Calculated properties

- NaMo3Te3 in P63/m: r2SCAN+rVV10 shear modulus 23 GPa, modulus of elasticity in tension 57 GPa
- Li5CuS3 in Imm2: HSE06 average volume per atom 14.9 Å³ per atom
- KMo4O6 in P4/mbm, (310) surface: PBEsol surface formation energy 1.40 J m⁻²
- Bi12Se19 in R-3m, (0001) surface: r2SCAN+rVV10 WF 5.81 eV
- Mo2O5(SO4) in P-1, (001) face: HSE06, as a correction to r2SCAN+rVV10 HSE06 ionization potential 10.41 eV, E_vac − E_CBM (HSE06, most stable face) 7.76 eV
- Sr8Ca7CrO16 in Cm: r2SCAN0 (remark: the magnetic order is undecided) magnetic moment 0.12 Bohr magnetons per atom
- NiO in Fm-3m: r2SCAN D_calc 6.88 g/cm3, formation energy with respect to competing phases -60 meV per atom, cohesive energy (E_coh) 4.91 eV/atom [experiment: density 6.8 g/cm³ (theoretical density), cohesive energy 4.8 eV per atom]
- TiGeO4 in P2/c: r2SCAN D_calc 5.27 g/cm3, formation energy with respect to competing phases 30 meV per atom, cohesive energy (E_coh) 5.86 eV/atom